Relaxed structures from a DFT study of interstitial O at the threading edge (a-type) dislocation in GaN (P63mc)

They can include metastable forms and reference structures, such as a clean host or a free molecule. Learned potentials proposed many of the starting structures, and made any amorphous part.

The defect in the perfect supercell (Ga336N336O, charge -1, net moment 1 μB), relaxed in r2SCAN:
673
Lattice="17.5099 -19.2996 0 20.6935 19.2996 0 0 0 10.3674" pbc="T T T"
Ga 3.211 1.879 0.003
Ga 34.992 1.879 0.003
Ga 20.693 10.091 0
Ga 20.694 15.407 0.083
N 20.694 17.232 0.222
N 17.51 -17.433 1.931
N 15.913 -14.689 1.949
N 19.106 -14.688 1.949
N 22.298 -14.684 1.95
N 11.137 -11.937 1.95
N 17.51 -11.937 1.95
N 9.548 -9.185 1.949
N 7.959 -6.431 1.947
N 11.142 -6.43 1.949
N 27.062 -6.431 1.949
N 30.244 -6.433 1.948
N 6.368 -3.675 1.942
N 9.551 -3.674 1.947
N 12.734 -3.674 1.95
N 25.469 -3.675 1.95
N 28.653 -3.675 1.947
N 31.834 -3.676 1.942
N 4.794 -0.91 1.924
N 7.966 -0.915 1.944
N 11.145 -0.918 1.948
N 27.059 -0.919 1.948
N 30.238 -0.917 1.944
N 33.409 -0.911 1.924
N 6.376 1.846 1.947
N 9.555 1.841 1.948
N 12.735 1.838 1.95
N 25.468 1.836 1.95
N 28.649 1.839 1.948
N 31.827 1.845 1.947
N 7.964 4.602 1.949
N 11.145 4.597 1.95
N 27.059 4.593 1.95
N 30.239 4.6 1.949
N 33.416 4.615 1.95
N 28.65 7.354 1.95
N 11.143 10.111 1.95
N 14.325 10.106 1.949
N 17.503 10.09 1.95
N 23.882 10.09 1.95
N 27.061 10.108 1.949
N 19.087 12.829 1.949
N 22.299 12.829 1.949
N 15.916 12.86 1.947
N 25.47 12.862 1.947
N 17.513 15.617 1.931
N 23.874 15.618 1.932
N 14.323 -11.937 1.95
N 20.697 -11.936 1.95
N 23.883 -11.936 1.95
N 12.732 -9.184 1.95
N 15.917 -9.183 1.95
N 19.102 -9.183 1.951
N 22.287 -9.184 1.951
N 25.472 -9.185 1.95
N 14.325 -6.429 1.95
N 17.51 -6.429 1.951
N 20.694 -6.429 1.951
N 23.878 -6.43 1.95
N 15.918 -3.674 1.951
N 19.102 -3.674 1.951
N 22.286 -3.675 1.951
N 1.654 -0.855 1.989
N 14.326 -0.919 1.95
N 17.51 -0.92 1.951
N 20.693 -0.92 1.951
N 23.877 -0.92 1.95
N 36.549 -0.855 1.988
N 15.918 1.836 1.951
N 19.101 1.835 1.951
N 22.285 1.835 1.951
N 3.214 1.879 1.952
N 34.989 1.878 1.952
N 14.326 4.591 1.95
N 17.509 4.589 1.951
N 20.693 4.589 1.951
N 23.877 4.59 1.951
N 15.915 7.343 1.95
N 19.1 7.342 1.951
N 22.285 7.342 1.951
N 25.47 7.344 1.95
N 9.553 7.356 1.95
N 12.735 7.351 1.95
N 20.693 10.093 1.952
N 20.693 15.481 2.055
Ga 20.693 17.456 2.42
Ga 14.318 -15.603 2.594
Ga 17.51 -15.613 2.585
Ga 20.702 -15.602 2.594
Ga 12.73 -12.855 2.59
Ga 15.917 -12.859 2.588
Ga 19.102 -12.859 2.588
Ga 22.289 -12.855 2.59
Ga 11.14 -10.103 2.589
Ga 14.325 -10.104 2.589
Ga 17.51 -10.104 2.589
Ga 20.694 -10.104 2.589
Ga 23.879 -10.103 2.59
Ga 27.062 -10.107 2.589
Ga 28.654 -7.35 2.587
Ga 9.548 -7.348 2.588
Ga 12.733 -7.348 2.589
Ga 15.917 -7.349 2.589
Ga 19.102 -7.349 2.59
Ga 22.286 -7.348 2.59
Ga 25.471 -7.348 2.589
Ga 4.772 -4.591 2.577
Ga 7.955 -4.592 2.584
Ga 11.14 -4.592 2.587
Ga 14.324 -4.593 2.589
Ga 17.509 -4.593 2.59
Ga 20.694 -4.593 2.59
Ga 23.879 -4.593 2.589
Ga 27.064 -4.593 2.587
Ga 30.248 -4.593 2.584
Ga 3.197 -1.828 2.558
Ga 6.367 -1.832 2.576
Ga 9.549 -1.836 2.585
Ga 12.733 -1.837 2.588
Ga 15.917 -1.837 2.589
Ga 19.101 -1.838 2.59
Ga 22.286 -1.838 2.589
Ga 25.47 -1.837 2.588
Ga 28.654 -1.836 2.585
Ga 31.836 -1.833 2.576
Ga 35.006 -1.828 2.558
Ga 4.775 0.925 2.582
Ga 7.958 0.922 2.585
Ga 11.141 0.92 2.587
Ga 14.325 0.918 2.589
Ga 17.509 0.918 2.59
Ga 20.694 0.918 2.59
Ga 23.878 0.918 2.589
Ga 27.062 0.919 2.587
Ga 30.245 0.921 2.585
Ga 33.428 0.924 2.582
Ga 1.604 0.964 2.568
Ga 36.599 0.963 2.568
Ga 6.368 3.681 2.587
Ga 9.55 3.678 2.588
Ga 12.732 3.675 2.589
Ga 15.916 3.673 2.59
Ga 19.101 3.673 2.59
Ga 22.286 3.673 2.59
Ga 25.47 3.674 2.589
Ga 28.654 3.676 2.588
Ga 31.836 3.68 2.587
Ga 7.96 6.437 2.589
Ga 11.142 6.434 2.589
Ga 14.323 6.429 2.589
Ga 17.508 6.428 2.59
Ga 20.693 6.427 2.59
Ga 23.879 6.428 2.589
Ga 27.063 6.43 2.589
Ga 30.244 6.436 2.588
Ga 12.734 9.19 2.588
Ga 15.913 9.181 2.59
Ga 19.1 9.181 2.59
Ga 22.287 9.182 2.59
Ga 25.474 9.182 2.589
Ga 28.652 9.191 2.588
Ga 14.326 11.947 2.586
Ga 17.5 11.928 2.59
Ga 20.693 11.937 2.588
Ga 23.887 11.929 2.59
Ga 27.061 11.948 2.586
Ga 15.921 14.708 2.577
Ga 19.07 14.664 2.617
Ga 22.316 14.665 2.617
N 14.321 -15.608 4.545
N 17.51 -15.608 4.54
N 20.699 -15.607 4.545
N 12.731 -12.856 4.543
N 15.917 -12.855 4.542
N 19.103 -12.855 4.542
N 22.289 -12.855 4.543
N 11.141 -10.103 4.542
N 14.325 -10.102 4.542
N 17.51 -10.101 4.543
N 20.695 -10.101 4.543
N 23.879 -10.102 4.543
N 27.061 -10.107 4.542
N 28.652 -7.352 4.541
N 9.551 -7.35 4.541
N 12.734 -7.347 4.542
N 15.918 -7.347 4.543
N 19.102 -7.347 4.543
N 22.286 -7.347 4.543
N 25.47 -7.349 4.542
N 4.783 -4.602 4.532
N 7.961 -4.595 4.537
N 11.143 -4.593 4.54
N 14.326 -4.592 4.542
N 17.51 -4.592 4.543
N 20.694 -4.592 4.543
N 23.877 -4.593 4.542
N 27.06 -4.594 4.54
N 30.241 -4.597 4.537
N 3.225 -1.858 4.499
N 34.978 -1.859 4.499
N 6.377 -1.837 4.531
N 9.554 -1.837 4.538
N 12.735 -1.837 4.541
N 15.918 -1.837 4.543
N 19.102 -1.837 4.543
N 22.285 -1.837 4.543
N 25.468 -1.837 4.541
N 28.649 -1.838 4.538
N 31.826 -1.838 4.531
N 4.776 0.924 4.536
N 7.961 0.922 4.538
N 11.143 0.92 4.541
N 14.326 0.919 4.542
N 17.509 0.918 4.543
N 20.693 0.918 4.543
N 23.877 0.918 4.542
N 27.06 0.919 4.541
N 30.243 0.921 4.538
N 33.427 0.922 4.536
N 1.595 0.966 4.512
N 36.609 0.966 4.511
N 6.369 3.682 4.54
N 9.552 3.678 4.541
N 12.734 3.675 4.542
N 15.917 3.674 4.543
N 19.101 3.673 4.543
N 22.285 3.673 4.543
N 25.469 3.674 4.542
N 28.652 3.676 4.541
N 31.834 3.681 4.54
N 7.96 6.438 4.542
N 11.142 6.434 4.542
N 14.324 6.429 4.543
N 17.508 6.428 4.543
N 20.693 6.428 4.543
N 23.878 6.429 4.543
N 27.062 6.431 4.542
N 30.243 6.436 4.542
N 12.733 9.188 4.542
N 15.914 9.183 4.542
N 19.1 9.182 4.543
N 22.286 9.183 4.543
N 25.472 9.184 4.542
N 28.653 9.19 4.541
N 14.323 11.943 4.54
N 17.504 11.935 4.543
N 20.693 11.939 4.542
N 23.882 11.935 4.543
N 27.063 11.944 4.54
N 15.91 14.696 4.532
N 20.693 17.46 4.46
N 19.081 14.685 4.562
N 22.306 14.685 4.562
Ga 1.62 -0.901 5.037
Ga 36.583 -0.901 5.037
Ga 20.693 15.63 5.114
Ga 17.51 -17.456 5.183
Ga 15.919 -14.7 5.181
Ga 19.101 -14.699 5.181
Ga 22.286 -14.698 5.183
Ga 11.141 -11.943 5.181
Ga 14.326 -11.943 5.181
Ga 17.51 -11.944 5.181
Ga 20.693 -11.943 5.181
Ga 23.878 -11.942 5.181
Ga 9.549 -9.187 5.18
Ga 12.733 -9.187 5.181
Ga 15.918 -9.187 5.181
Ga 19.102 -9.187 5.181
Ga 22.286 -9.187 5.181
Ga 25.47 -9.187 5.181
Ga 7.957 -6.431 5.178
Ga 11.141 -6.43 5.18
Ga 14.325 -6.431 5.181
Ga 17.509 -6.431 5.181
Ga 20.694 -6.431 5.181
Ga 23.878 -6.431 5.181
Ga 27.062 -6.431 5.18
Ga 30.245 -6.432 5.178
Ga 6.366 -3.673 5.171
Ga 9.549 -3.674 5.177
Ga 12.733 -3.674 5.18
Ga 15.917 -3.675 5.181
Ga 19.101 -3.675 5.181
Ga 22.286 -3.675 5.181
Ga 25.471 -3.675 5.18
Ga 28.654 -3.674 5.178
Ga 31.837 -3.674 5.171
Ga 4.779 -0.916 5.17
Ga 7.959 -0.917 5.175
Ga 11.141 -0.918 5.179
Ga 14.325 -0.919 5.181
Ga 17.509 -0.919 5.181
Ga 20.694 -0.92 5.181
Ga 23.878 -0.919 5.181
Ga 27.062 -0.919 5.179
Ga 30.245 -0.918 5.175
Ga 33.424 -0.917 5.17
Ga 3.178 1.846 5.188
Ga 6.363 1.84 5.176
Ga 9.548 1.839 5.179
Ga 12.732 1.838 5.18
Ga 15.917 1.837 5.181
Ga 19.101 1.836 5.182
Ga 22.286 1.836 5.181
Ga 25.471 1.837 5.18
Ga 28.655 1.838 5.179
Ga 31.841 1.84 5.176
Ga 35.026 1.845 5.188
Ga 7.957 4.597 5.18
Ga 11.141 4.595 5.18
Ga 14.324 4.593 5.181
Ga 17.509 4.592 5.182
Ga 20.694 4.592 5.182
Ga 23.878 4.592 5.181
Ga 27.063 4.593 5.18
Ga 30.246 4.596 5.18
Ga 33.427 4.602 5.183
Ga 15.916 7.348 5.181
Ga 19.101 7.347 5.182
Ga 22.286 7.347 5.181
Ga 25.471 7.348 5.181
Ga 9.55 7.354 5.181
Ga 12.733 7.351 5.181
Ga 28.653 7.352 5.18
Ga 11.143 10.111 5.18
Ga 14.325 10.108 5.18
Ga 17.507 10.102 5.181
Ga 20.693 10.104 5.181
Ga 23.879 10.102 5.181
Ga 27.061 10.109 5.18
Ga 15.917 12.865 5.177
Ga 19.099 12.854 5.188
Ga 22.288 12.855 5.188
Ga 25.47 12.866 5.177
Ga 17.5 15.626 5.175
Ga 23.887 15.627 5.175
N 1.68 -0.902 6.955
N 36.523 -0.902 6.954
N 17.51 -17.466 7.133
N 15.918 -14.698 7.133
N 19.102 -14.698 7.133
N 22.289 -14.696 7.134
N 11.14 -11.941 7.134
N 14.325 -11.941 7.134
N 17.51 -11.94 7.134
N 20.694 -11.941 7.134
N 23.88 -11.941 7.134
N 9.549 -9.187 7.133
N 12.733 -9.185 7.134
N 15.918 -9.185 7.134
N 19.102 -9.185 7.135
N 22.287 -9.185 7.135
N 25.471 -9.186 7.134
N 7.958 -6.432 7.131
N 11.142 -6.43 7.133
N 14.326 -6.43 7.134
N 17.51 -6.43 7.135
N 20.694 -6.43 7.135
N 23.878 -6.43 7.134
N 27.062 -6.431 7.133
N 30.244 -6.434 7.131
N 6.368 -3.676 7.126
N 9.551 -3.674 7.131
N 12.734 -3.674 7.133
N 15.918 -3.674 7.134
N 19.102 -3.675 7.135
N 22.286 -3.675 7.134
N 25.469 -3.675 7.133
N 28.653 -3.676 7.131
N 31.835 -3.678 7.126
N 4.791 -0.915 7.122
N 7.964 -0.917 7.129
N 11.144 -0.918 7.132
N 14.326 -0.919 7.134
N 17.51 -0.919 7.135
N 20.693 -0.92 7.135
N 23.877 -0.92 7.134
N 27.059 -0.919 7.132
N 30.239 -0.918 7.129
N 33.412 -0.916 7.122
N 3.177 1.842 7.136
N 6.37 1.844 7.129
N 9.552 1.841 7.132
N 12.735 1.838 7.133
N 15.918 1.836 7.135
N 19.101 1.835 7.135
N 22.285 1.835 7.135
N 25.468 1.837 7.133
N 28.651 1.839 7.132
N 31.833 1.843 7.129
N 35.026 1.841 7.136
N 7.962 4.6 7.133
N 11.144 4.596 7.134
N 14.326 4.593 7.134
N 17.509 4.591 7.135
N 20.693 4.59 7.135
N 23.877 4.591 7.134
N 27.06 4.594 7.133
N 30.242 4.599 7.133
N 33.424 4.603 7.134
N 15.917 7.346 7.134
N 19.101 7.345 7.135
N 22.285 7.345 7.135
N 25.469 7.348 7.134
N 9.553 7.355 7.134
N 12.735 7.352 7.134
N 28.651 7.353 7.134
N 11.143 10.11 7.133
N 14.326 10.107 7.133
N 17.509 10.101 7.133
N 20.693 10.099 7.134
N 23.877 10.101 7.133
N 27.06 10.108 7.133
N 15.917 12.862 7.131
N 19.104 12.857 7.137
N 22.282 12.857 7.137
N 25.47 12.863 7.131
N 17.505 15.615 7.126
N 20.693 15.638 7.11
N 23.882 15.616 7.126
Ga 20.693 17.54 7.433
Ga 3.176 -1.829 7.728
Ga 35.027 -1.83 7.727
Ga 14.329 -15.628 7.771
Ga 17.51 -15.633 7.768
Ga 20.69 -15.627 7.771
Ga 12.734 -12.863 7.772
Ga 15.918 -12.867 7.773
Ga 19.101 -12.866 7.773
Ga 22.285 -12.863 7.772
Ga 11.141 -10.106 7.772
Ga 14.326 -10.107 7.773
Ga 17.509 -10.107 7.773
Ga 20.694 -10.107 7.773
Ga 23.878 -10.105 7.773
Ga 27.061 -10.107 7.772
Ga 28.654 -7.35 7.771
Ga 9.548 -7.349 7.771
Ga 12.733 -7.349 7.772
Ga 15.917 -7.35 7.773
Ga 19.102 -7.35 7.773
Ga 22.286 -7.35 7.773
Ga 25.471 -7.349 7.772
Ga 4.773 -4.594 7.769
Ga 7.955 -4.592 7.768
Ga 11.14 -4.593 7.771
Ga 14.324 -4.593 7.773
Ga 17.509 -4.594 7.773
Ga 20.694 -4.594 7.773
Ga 23.879 -4.593 7.773
Ga 27.064 -4.593 7.771
Ga 30.248 -4.593 7.768
Ga 6.366 -1.835 7.765
Ga 9.548 -1.836 7.769
Ga 12.732 -1.837 7.772
Ga 15.917 -1.838 7.773
Ga 19.101 -1.838 7.773
Ga 22.286 -1.838 7.773
Ga 25.471 -1.837 7.772
Ga 28.655 -1.837 7.769
Ga 31.837 -1.836 7.765
Ga 1.567 0.87 7.794
Ga 4.765 0.926 7.764
Ga 7.955 0.922 7.768
Ga 11.14 0.92 7.771
Ga 14.324 0.919 7.773
Ga 17.509 0.918 7.773
Ga 20.694 0.918 7.773
Ga 23.878 0.918 7.773
Ga 27.063 0.919 7.771
Ga 30.249 0.92 7.768
Ga 33.438 0.925 7.763
Ga 36.636 0.87 7.794
Ga 6.365 3.679 7.771
Ga 9.549 3.677 7.771
Ga 12.732 3.675 7.772
Ga 15.916 3.674 7.773
Ga 19.101 3.673 7.773
Ga 22.286 3.673 7.773
Ga 25.471 3.674 7.772
Ga 28.655 3.676 7.771
Ga 31.839 3.678 7.771
Ga 7.959 6.436 7.772
Ga 11.142 6.434 7.772
Ga 14.324 6.431 7.773
Ga 17.509 6.429 7.773
Ga 20.694 6.429 7.773
Ga 23.878 6.429 7.773
Ga 27.062 6.431 7.772
Ga 30.245 6.435 7.772
Ga 12.734 9.19 7.772
Ga 15.916 9.186 7.772
Ga 19.101 9.185 7.773
Ga 22.286 9.185 7.773
Ga 25.47 9.187 7.772
Ga 28.652 9.191 7.772
Ga 14.327 11.947 7.771
Ga 17.508 11.943 7.769
Ga 20.693 11.94 7.777
Ga 23.878 11.944 7.769
Ga 27.059 11.948 7.77
Ga 15.92 14.705 7.769
Ga 19.106 14.71 7.759
Ga 22.281 14.71 7.759
O 20.692 18.552 8.934
N 14.309 -15.584 9.722
N 17.51 -15.595 9.719
N 20.711 -15.583 9.722
N 15.916 -12.85 9.725
N 19.104 -12.85 9.726
N 12.727 -12.847 9.724
N 22.293 -12.846 9.725
N 11.139 -10.1 9.725
N 14.325 -10.099 9.726
N 17.51 -10.099 9.726
N 20.695 -10.099 9.726
N 23.881 -10.099 9.726
N 27.062 -10.106 9.726
N 28.653 -7.351 9.725
N 9.549 -7.347 9.724
N 12.733 -7.346 9.725
N 15.917 -7.346 9.726
N 19.102 -7.346 9.726
N 22.286 -7.346 9.726
N 25.471 -7.347 9.725
N 4.768 -4.594 9.721
N 7.955 -4.592 9.722
N 11.141 -4.592 9.724
N 14.325 -4.591 9.726
N 17.509 -4.591 9.726
N 20.694 -4.592 9.726
N 23.878 -4.592 9.726
N 27.063 -4.593 9.724
N 30.248 -4.594 9.722
N 3.146 -1.829 9.688
N 6.358 -1.835 9.717
N 9.548 -1.836 9.723
N 12.733 -1.836 9.725
N 15.917 -1.837 9.726
N 19.101 -1.837 9.727
N 22.286 -1.837 9.726
N 25.47 -1.837 9.725
N 28.655 -1.837 9.723
N 31.845 -1.836 9.717
N 35.057 -1.829 9.688
N 4.789 0.931 9.716
N 7.964 0.922 9.721
N 11.144 0.92 9.724
N 14.326 0.919 9.726
N 17.509 0.918 9.726
N 20.693 0.918 9.726
N 23.877 0.918 9.726
N 27.059 0.918 9.724
N 30.239 0.92 9.721
N 33.415 0.93 9.716
N 6.373 3.684 9.725
N 9.553 3.678 9.725
N 12.734 3.675 9.726
N 15.917 3.673 9.726
N 19.101 3.672 9.727
N 22.285 3.672 9.726
N 25.469 3.673 9.726
N 28.651 3.676 9.724
N 31.831 3.683 9.725
N 7.962 6.439 9.726
N 11.143 6.434 9.726
N 14.323 6.428 9.726
N 17.507 6.426 9.726
N 20.693 6.426 9.726
N 23.879 6.426 9.726
N 27.063 6.429 9.725
N 30.242 6.438 9.725
N 12.733 9.189 9.725
N 15.91 9.178 9.724
N 19.098 9.177 9.726
N 22.288 9.177 9.726
N 25.476 9.179 9.724
N 28.653 9.192 9.725
N 14.325 11.945 9.724
N 17.492 11.919 9.721
N 20.693 11.922 9.73
N 23.894 11.92 9.721
N 27.062 11.947 9.724
N 19.085 14.641 9.709
N 22.301 14.642 9.709
N 15.925 14.705 9.721
N 1.652 0.997 9.753
N 36.551 0.998 9.753
Ga 17.51 -17.45 10.341
Ga 1.539 -0.894 10.345
Ga 4.748 -0.911 10.339
Ga 33.456 -0.911 10.339
Ga 36.665 -0.894 10.343
Ga 17.535 15.634 10.345
Ga 23.852 15.635 10.345
Ga 15.916 -14.696 10.361
Ga 19.104 -14.696 10.361
Ga 22.294 -14.685 10.364
Ga 11.138 -11.938 10.364
Ga 14.325 -11.94 10.364
Ga 17.51 -11.941 10.363
Ga 20.695 -11.94 10.364
Ga 23.881 -11.938 10.364
Ga 9.548 -9.185 10.364
Ga 12.733 -9.185 10.364
Ga 15.917 -9.186 10.364
Ga 19.102 -9.186 10.365
Ga 22.287 -9.185 10.365
Ga 25.471 -9.185 10.364
Ga 7.956 -6.428 10.361
Ga 11.14 -6.429 10.363
Ga 14.325 -6.43 10.364
Ga 17.509 -6.43 10.365
Ga 20.694 -6.43 10.365
Ga 23.879 -6.43 10.364
Ga 27.063 -6.43 10.363
Ga 30.247 -6.43 10.361
Ga 6.357 -3.67 10.357
Ga 9.545 -3.673 10.361
Ga 12.731 -3.674 10.364
Ga 15.916 -3.675 10.365
Ga 19.102 -3.675 10.365
Ga 22.287 -3.675 10.365
Ga 25.472 -3.675 10.364
Ga 28.658 -3.674 10.361
Ga 31.846 -3.672 10.357
Ga 7.949 -0.917 10.358
Ga 11.138 -0.918 10.362
Ga 14.324 -0.919 10.364
Ga 17.509 -0.92 10.365
Ga 20.694 -0.92 10.365
Ga 23.879 -0.92 10.364
Ga 27.065 -0.919 10.362
Ga 30.255 -0.918 10.358
Ga 6.37 1.841 10.36
Ga 9.55 1.839 10.362
Ga 12.732 1.837 10.364
Ga 15.917 1.836 10.365
Ga 19.101 1.835 10.365
Ga 22.286 1.835 10.365
Ga 25.47 1.836 10.364
Ga 28.654 1.837 10.362
Ga 31.833 1.84 10.36
Ga 7.96 4.599 10.363
Ga 11.142 4.596 10.364
Ga 14.324 4.592 10.365
Ga 17.509 4.59 10.365
Ga 20.694 4.59 10.365
Ga 23.878 4.591 10.365
Ga 27.062 4.592 10.364
Ga 30.243 4.598 10.363
Ga 33.419 4.614 10.363
Ga 15.914 7.344 10.365
Ga 19.1 7.343 10.365
Ga 22.286 7.343 10.365
Ga 25.472 7.345 10.364
Ga 9.552 7.355 10.364
Ga 12.734 7.352 10.364
Ga 28.652 7.354 10.364
Ga 11.144 10.112 10.364
Ga 14.325 10.109 10.363
Ga 17.502 10.091 10.364
Ga 23.884 10.092 10.364
Ga 27.061 10.11 10.363
Ga 19.083 12.821 10.363
Ga 22.304 12.822 10.363
Ga 15.919 12.868 10.361
Ga 25.468 12.869 10.361
